| crystal | case | method | remark | result |
|---|---|---|---|---|
| the reaction CH2NCH* → CH2* + HCN* on Al-terminated Ni2Al3(10-11) | - | harmonic transition-state theory on rev-vdW-DF2 | this method missed its lab check on barriers | log10 of the rate constant of the forward reaction in s⁻¹ at 200 °C 3.3; log10 of the rate constant of the forward reaction in s⁻¹ at 300 °C 5.1; log10 of the rate constant of the forward reaction in s⁻¹ at 400 °C 6.3; log₁₀(k_−1/s⁻¹), reverse step, per site with θ = 1 for each reacting adsorbate, T = 300 °C -2.9 |
| Ir(CH2CHCH2)(CO)3(ads) → Ir(CH2CHCH)(CO)3(ads) + H(ads) on Ir(111) at a NH precoverage of 5.6 nm⁻² | 1.61 nm² cell | harmonic transition-state theory on optB88-vdW//rev-vdW-DF2 | the same calculation in rev-vdW-DF2 missed its lab check on clean surfaces' barriers; a bond is so stretched that an adsorbate may be little more than its pieces; a ligand is bound by another atom than usual; the layer rearranges into a higher form than its reference, and a lower one may exist; an adsorbed state may be short-lived; the layer has a lower arrangement that the search missed; the barrier may be far too high, as the path may not begin at the reactant's lowest pose; the search may have missed a lower arrangement of the layer; may be too fast, as any rise to the separated fragments isn't counted | log10 of the rate constant of the forward reaction in s⁻¹ at 200 °C 6.2; log10 of the rate constant of the forward reaction in s⁻¹ at 300 °C 7.5; log10 of the rate constant of the forward reaction in s⁻¹ at 400 °C 8.4 |
| reaction CoCp(CO)2* → Co(CO)2* + (Cp)* on Co(0001) | - | harmonic transition-state theory on rev-vdW-DF2 | this method missed its lab check on barriers; the path may rise further; only an estimate, as no saddle converged | log10 of the rate constant of the forward reaction in s⁻¹ at 200 °C 1.1; log10 of the rate constant of the forward reaction in s⁻¹ at 300 °C 3.2; log10 of the rate constant of the forward reaction in s⁻¹ at 400 °C 4.6; log₁₀(k_−1/s⁻¹), reverse step, per site with θ = 1 for each reacting adsorbate, T = 300 °C 0.9; log10 of the reaction probability per incident gas molecule at 300 °C 0.0 |
| reaction Rh(MeCp)(chd)* → Rh(cyclo[C(CH2)CHCHCHCH])(chd)* + H* on Rh(211) precovered with 11.2 H per nm² | 1.78 nm² cell, chd: 1,3-cyclohexadiene | harmonic transition-state theory on optB88-vdW//rev-vdW-DF2 | the same calculation in rev-vdW-DF2 missed its lab check on clean surfaces' barriers; an adsorbate's ring lies on the surface, and has nearly left its metal; the saddle has no imaginary mode on a rigid slab; may be too fast, as any rise to the separated fragments isn't counted | log10 of the rate constant of the forward reaction in s⁻¹ at 200 °C 5.1; log10 of the rate constant of the forward reaction in s⁻¹ at 300 °C 6.3; log10 of the rate constant of the forward reaction in s⁻¹ at 400 °C 7.2 |
| scission of surface-bound SiBr(CH3)3 into surface-bound SiBr(CH3)2 and CH3 on W(110) | - | harmonic transition-state theory on r2SCAN+rVV10//rev-vdW-DF2 | the same calculation in rev-vdW-DF2 missed its lab check on barriers; only an estimate, as no saddle converged; further bonds break past the saddle | log10 of the rate constant of the forward reaction in s⁻¹ at 200 °C 5.4; log10 of the rate constant of the forward reaction in s⁻¹ at 300 °C 6.8; log10 of the rate constant of the forward reaction in s⁻¹ at 400 °C 7.8; log10 of the reaction probability per incident gas molecule at 300 °C -1.8 |
| reaction CH3* → CH2* + H* on Si-terminated PtSi(011) (axes b < a < c) precovered with 3.8 CH3 per nm² | 1.58 nm² cell | harmonic transition-state theory on r2SCAN+rVV10//rev-vdW-DF2 | the same calculation in rev-vdW-DF2 missed its lab check on clean surfaces' barriers | log10 of the rate constant of the forward reaction in s⁻¹ at 200 °C -6.9; log10 of the rate constant of the forward reaction in s⁻¹ at 300 °C -3.5; log10 of the rate constant of the forward reaction in s⁻¹ at 400 °C -1.2; log₁₀(k_−1/s⁻¹), reverse step, per site with θ = 1 for each reacting adsorbate, T = 300 °C 2.4 |
| reaction Ru(EtCp)(dmpd)* → Ru(EtCp)* + dmpd* on Ru(10-15) precovered with 5.9 CO per nm² | 1.69 nm² cell, dmpd: 2,4-dimethylpentadienyl | harmonic transition-state theory on optB88-vdW//rev-vdW-DF2 | the same calculation in rev-vdW-DF2 missed its lab check on clean surfaces' barriers; the barrier may be too high, as the path starts above the reactants' lowest state; only an estimate, as no saddle converged; may be too fast, as any rise to the separated fragments isn't counted | log10 of the rate constant of the forward reaction in s⁻¹ at 200 °C 9.0; log10 of the rate constant of the forward reaction in s⁻¹ at 300 °C 9.9; log10 of the rate constant of the forward reaction in s⁻¹ at 400 °C 10.4 |
| the reaction Ni(CH2CHCH2)2* → Ni(CH2CHCH2)(CH2CHCH)* + H* on Ni/Si-terminated NiSi(111) precovered with 2.6 N(CH3)2 per nm² | 1.16 nm² cell | harmonic transition-state theory on optB88-vdW//rev-vdW-DF2 | the same calculation in rev-vdW-DF2 missed its lab check on clean surfaces' barriers; the layer rearranges into a higher form than its reference, and a lower one may exist; may be too fast, as any rise to the separated fragments isn't counted | log10 of the rate constant of the forward reaction in s⁻¹ at 200 °C 5.0; log10 of the rate constant of the forward reaction in s⁻¹ at 300 °C 6.2; log10 of the rate constant of the forward reaction in s⁻¹ at 400 °C 7.1 |
| reaction Al(CH3)(Cp)* → Al(Cp)* + CH3* on Al/Ir-terminated IrAl(110) | - | harmonic transition-state theory on rev-vdW-DF2 | this method missed its lab check on barriers; an adsorbate's ring lies on the surface, and has nearly left its metal | log10 of the rate constant of the forward reaction in s⁻¹ at 200 °C -3.3; log10 of the rate constant of the forward reaction in s⁻¹ at 300 °C -0.5; log10 of the rate constant of the forward reaction in s⁻¹ at 400 °C 1.5 |
| reaction cyclo[CH2CH2CH2CH2CH2]* → cyclo[CH2CH2CH2CH2CH]* + H* on Al/Cu-terminated θ-CuAl2(101) | - | harmonic transition-state theory on rev-vdW-DF2 | this method missed its lab check on barriers | log10 of the rate constant of the forward reaction in s⁻¹ at 200 °C -2.5; log10 of the rate constant of the forward reaction in s⁻¹ at 300 °C 0.0; log10 of the rate constant of the forward reaction in s⁻¹ at 400 °C 1.8; log₁₀(k_−1/s⁻¹), reverse step, per site with θ = 1 for each reacting adsorbate, T = 300 °C 1.7; log10 of the reaction probability per incident gas molecule at 300 °C -12.5 |
| elementary step HI* + * → H* + I* on Mo(321) with 6.3 I/nm² pre-adsorbed | 1.11 nm² cell | harmonic transition-state theory on optB88-vdW//rev-vdW-DF2 | the same calculation in rev-vdW-DF2 missed its lab check on clean surfaces' barriers; an adsorbed state may be short-lived | log10 of the rate constant of the forward reaction in s⁻¹ at 200 °C 12.4; log10 of the rate constant of the forward reaction in s⁻¹ at 300 °C 12.5; log10 of the rate constant of the forward reaction in s⁻¹ at 400 °C 12.6 |
| SiHCl3(a) → SiHCl2(a) + Cl(a) on Ti5Si3(0001)-Si/Ti | - | harmonic transition-state theory on RPBE//rev-vdW-DF2 | the program warned about an electronic state; the saddle has no imaginary mode on a rigid slab; the barrier may be too low, as DFT didn't follow the whole path; it probably has a faster way to split | log10 of the rate constant of the forward reaction in s⁻¹ at 200 °C 11.0; log10 of the rate constant of the forward reaction in s⁻¹ at 300 °C 11.3; log10 of the rate constant of the forward reaction in s⁻¹ at 400 °C 11.6; log₁₀(k_−1/s⁻¹), reverse step, per site with θ = 1 for each reacting adsorbate, T = 300 °C -2.6 |
| the reaction SiI2N(C(CH3)(NCH3))(CH3)* → SiIN(C(CH3)(NCH3))(CH3)* + I* on Co/Si-terminated CoSi2(110) | - | harmonic transition-state theory on RPBE//rev-vdW-DF2 | - | log10 of the rate constant of the forward reaction in s⁻¹ at 200 °C 8.6; log10 of the rate constant of the forward reaction in s⁻¹ at 300 °C 9.3; log10 of the rate constant of the forward reaction in s⁻¹ at 400 °C 9.8; log₁₀(k_−1/s⁻¹), reverse step, per site with θ = 1 for each reacting adsorbate, T = 300 °C 9.2 |
| the reaction Hf(HBr)(NH2)Br2* → Hf(NH2)Br2* + HBr* on Hf/N-terminated HfN(100) | - | harmonic transition-state theory on optB88-vdW//rev-vdW-DF2 | the same calculation in rev-vdW-DF2 missed its lab check on barriers; a structure isn't fully relaxed; a bond is so stretched that an adsorbate may be little more than its pieces; freeing the products takes more than this barrier; the barrier may be far too high, as the path may not begin at the reactant's lowest pose; only an estimate, as no saddle converged; a reactant or product has no intact minimum | log10 of the rate constant of the forward reaction in s⁻¹ at 200 °C 7.1; log10 of the rate constant of the forward reaction in s⁻¹ at 300 °C 8.0; log10 of the rate constant of the forward reaction in s⁻¹ at 400 °C 8.6 |
| the reaction CH2CHCH2* + O* → CH2CHCH* + OH* on Pt(111) | - | harmonic transition-state theory on optB88-vdW//rev-vdW-DF2 | the same calculation in rev-vdW-DF2 missed its lab check on barriers | log10 of the forward rate constant in s⁻¹ at 200 °C, per site at unit coverages -1.1; log10 of the forward rate constant in s⁻¹ at 300 °C, per site at unit coverages 1.5; log10 of the forward rate constant in s⁻¹ at 400 °C, per site at unit coverages 3.4; log₁₀(k_−1/s⁻¹), reverse step, per site with θ = 1 for each reacting adsorbate, T = 300 °C 3.1 |
| AlH(CH3)2* → AlH(CH3)* + CH3* on Al3Ta(110) with Al termination and a N(CH3)2 precoverage of 3.6 per nm² | 1.4 nm² cell | harmonic transition-state theory on r2SCAN+rVV10//rev-vdW-DF2 | the same calculation in rev-vdW-DF2 missed its lab check on clean surfaces' barriers; the layer rearranges into a higher form than its reference, and a lower one may exist; only an estimate, as no saddle converged | log10 of the rate constant of the forward reaction in s⁻¹ at 200 °C 10.5; log10 of the rate constant of the forward reaction in s⁻¹ at 300 °C 11.0; log10 of the rate constant of the forward reaction in s⁻¹ at 400 °C 11.3 |
| CH2NH2_ads → CH2NH_ads + H_ads on aluminum-terminated NiAl(100) | - | harmonic transition-state theory on rev-vdW-DF2 | this method missed its lab check on barriers | log10 of the rate constant of the forward reaction in s⁻¹ at 200 °C 5.4; log10 of the rate constant of the forward reaction in s⁻¹ at 300 °C 6.7; log10 of the rate constant of the forward reaction in s⁻¹ at 400 °C 7.7; log₁₀(k_−1/s⁻¹), reverse step, per site with θ = 1 for each reacting adsorbate, T = 300 °C 1.5 |
| surface reaction MoCl4_ads + Si_ads → MoCl3_ads + SiCl_ads on Si-terminated Mo5Si3(110) | - | harmonic transition-state theory on optB88-vdW//rev-vdW-DF2 | the same calculation in rev-vdW-DF2 missed its lab check on barriers; a bond is so stretched that an adsorbate may be little more than its pieces; the barrier may be far too high, as the path may not begin at the reactant's lowest pose; the path may not begin at the reactant's pose | log10 of the forward rate constant in s⁻¹ at 200 °C, per site at unit coverages 6.8; log10 of the forward rate constant in s⁻¹ at 300 °C, per site at unit coverages 7.9; log10 of the forward rate constant in s⁻¹ at 400 °C, per site at unit coverages 8.7 |
| surface step Si3H8* + F* → SiH3SiH2SiH2* + HF* on the Si-terminated TaSi2(10-12) surface carrying 15.7 preadsorbed F per nm² | 1.53 nm² cell | harmonic transition-state theory on rev-vdW-DF2 | this method missed its lab check on clean surfaces' barriers; the surface itself rearranges; the layer rearranges into a lower form than its reference; an adsorbed state may be short-lived; it may split as it lands; the layer rearranges into a higher form than its reference, and a lower one may exist; the layer has a lower arrangement that the search missed; the barrier may be far too high, as the path may not begin at the reactant's lowest pose; the search may have missed a lower arrangement of the layer; may include a further rebuilding of the surface | log10 of the forward rate constant in s⁻¹ at 200 °C, per site at unit coverages -23.5; log10 of the forward rate constant in s⁻¹ at 300 °C, per site at unit coverages -17.3; log10 of the forward rate constant in s⁻¹ at 400 °C, per site at unit coverages -12.8 |
| the reaction Mo((CH3)3CN)2(N(CH3)2)2* → Mo((CH3)3CN)2(CH3NCH2)(N(CH3)2)* + H* on Si-terminated Mo3Si(110) | - | harmonic transition-state theory on optB88-vdW//rev-vdW-DF2 | the same calculation in rev-vdW-DF2 missed its lab check on barriers | log10 of the rate constant of the forward reaction in s⁻¹ at 200 °C 3.5; log10 of the rate constant of the forward reaction in s⁻¹ at 300 °C 5.2; log10 of the rate constant of the forward reaction in s⁻¹ at 400 °C 6.4 |
| the reaction Cu(hfac)(cod)* → Cu(CF3C(O)CC(CF3)O)(cod)* + H* on Al/Cu-terminated η2-CuAl(001) (axes b < c < a) | cod: 1,5-cyclooctadiene, hfac: hexafluoroacetylacetonate | harmonic transition-state theory on rev-vdW-DF2 | this method missed its lab check on barriers; an adsorbed state has a lower form, perhaps behind a barrier; it probably has a faster way to split | log10 of the rate constant of the forward reaction in s⁻¹ at 200 °C -10.1; log10 of the rate constant of the forward reaction in s⁻¹ at 300 °C -6.0; log10 of the rate constant of the forward reaction in s⁻¹ at 400 °C -3.1 |
| the reaction AlH(CH3)2* → AlH(CH3)* + CH3* on Al/Co-terminated CoAl(110) precovered with 14.3 Al per nm² | 0.91 nm² cell | harmonic transition-state theory on r2SCAN+rVV10//rev-vdW-DF2 | the same calculation in rev-vdW-DF2 missed its lab check on clean surfaces' barriers; it may split as it lands; the slab's lower magnetic state isn't used | log10 of the rate constant of the forward reaction in s⁻¹ at 200 °C 11.2; log10 of the rate constant of the forward reaction in s⁻¹ at 300 °C 11.5; log10 of the rate constant of the forward reaction in s⁻¹ at 400 °C 11.7 |
| reaction cyclo[CCCHCHCHCH]* → CCHCHCHCHC* on Mo/Si-terminated tetragonal MoSi2(110) | - | harmonic transition-state theory on RPBE//rev-vdW-DF2 | - | log10 of the rate constant of the forward reaction in s⁻¹ at 200 °C -9.2; log10 of the rate constant of the forward reaction in s⁻¹ at 300 °C -5.2; log10 of the rate constant of the forward reaction in s⁻¹ at 400 °C -2.4; log10 k_r (s⁻¹) for the reverse reaction at 300 °C -1.8 |
| Si3H8(a) → SiH3SiH2SiH2(a) + H(a) on Si-terminated t-WSi2(112) predosed to a coverage of 14.5 F atoms/nm² | 1.24 nm² cell | harmonic transition-state theory on RPBE//rev-vdW-DF2 | the surface itself rearranges; the layer rearranges into a lower form than its reference; the layer has a lower arrangement that the search missed; counts from the reactant's rearranged layer; the top may be too high, as its layer is in a higher form than the reactant's; may include a further rebuilding of the surface; the reactant is unbound in this method, so this means little | log10 of the rate constant of the forward reaction in s⁻¹ at 200 °C -12.0; log10 of the rate constant of the forward reaction in s⁻¹ at 300 °C -7.8; log10 of the rate constant of the forward reaction in s⁻¹ at 400 °C -4.8 |